crystal, case, method, remark, "energy change from the stoichiometric interface (relative to O2 and N2 at 0 K, uncorrected) [eV per O replaced]"
a shorted capacitor of polar (Pca21) Hf0.5Zr0.5O2 (111) between Ru(0001) electrodes, "6 cation planes thick, ordered alloy, hcp Ru strained to fit the film, abrupt single-domain model, polarization counted from cubic fluorite, with 1/2 O removed and 1/2 N added for each outermost cation at its top interface, polarized away from the top interface", PBEsol with a finer k-mesh on r²SCAN+rVV10 geometries, not checked against measurements; includes any change in the interface's reconstruction, 2.09